When gaseous TiF3(OH) (name: trifluoro(hydroxo)titanium) is calculated with ωB97X-D3(BJ), the zero-point energy correction is 0.533 eV, the harmonic wavenumber of the lowest-frequency vibration is 106 cm^-1 and the highest normal-mode frequency (harmonic) is 3940 cm^-1.

We ran ωB97X-D3(BJ) on gaseous GaCl(NEtMe)⁻ (singlet, anion of: chloro(ethylmethylamido)gallium) and found that its zero-point energy correction is 3.002 eV.

When gaseous PHBr⁻ (singlet, anion of: bromohydridophosphorus) is calculated with ωB97X-D3(BJ), the zero-point energy correction is 0.218 eV.

We ran ωB97X-D3(BJ) on gaseous ZnMe(SiCl3) (name: methyl(trichlorosilyl)zinc) and found that its zero-point energy correction is 1.138 eV.

We ran ωB97X-D3(BJ) on gaseous Hf(OMe)4(CO) (name: carbonyltetramethoxohafnium) and found that its zero-point energy correction is 4.683 eV.

We ran ωB97X-D3(BJ) on gaseous SiO2⁻ (doublet, anion of: silicon dioxide) and found that its zero-point energy correction is 0.157 eV.

We ran ωB97X-D3(BJ) on gaseous GeH2(NMe2)2⁺ (doublet, cation of: bis(dimethylamino)germane) and found that its zero-point energy correction is 4.906 eV.

We ran ωB97X-D3(BJ) on gaseous HfMe(OMe)⁻ (doublet, anion of: methoxo(methyl)hafnium) and found that its zero-point energy correction is 1.982 eV.

When gaseous Nb(NtBu)(NEt2)3⁺ (doublet, cation of: (tert-butylimido)tris(diethylamido)niobium (TBTDEN)) is calculated with ωB97X-D3(BJ), the zero-point energy correction is 14.916 eV.

When gaseous WF2(OH)⁺ (singlet, cation of: difluoro(hydroxo)tungsten) is calculated with ωB97X-D3(BJ) (remark: a ground state's spin is unsure), the zero-point energy correction is 0.466 eV, the harmonic wavenumber of the lowest-frequency vibration is 126 cm^-1 and the highest normal-mode frequency (harmonic) is 3784 cm^-1.

When gaseous Co(acac)2⁺ (quintet, cation of: bis(acetylacetonato)cobalt) is calculated with ωB97X-D3(BJ), the zero-point energy correction is 6.187 eV.

When gaseous SiHMe2⁻ (singlet, anion of: hydridodimethylsilicon) is calculated with ωB97X-D3(BJ), the zero-point energy correction is 2.155 eV.

When gaseous WF4Cl2⁺ (doublet, cation of: dichlorotetrafluorotungsten) is calculated with ωB97X-D3(BJ), the zero-point energy correction is 0.343 eV, the harmonic wavenumber of the lowest-frequency vibration is 81 cm^-1 and the highest normal-mode frequency (harmonic) is 804 cm^-1.

We ran ωB97X-D3(BJ) on gaseous ZrO2⁺ (doublet, cation of: zirconium dioxide) and found that its zero-point energy correction is 0.116 eV.

We ran ωB97X-D3(BJ) on gaseous IrCp(C2Me2)⁻ (doublet, anion of: (2-butyne)(cyclopentadienyl)iridium) and found that its zero-point energy correction is 4.572 eV.

We ran ωB97X-D3(BJ) on gaseous S2F2⁺ (doublet, cation of: disulfur difluoride) and found that its zero-point energy correction is 0.195 eV.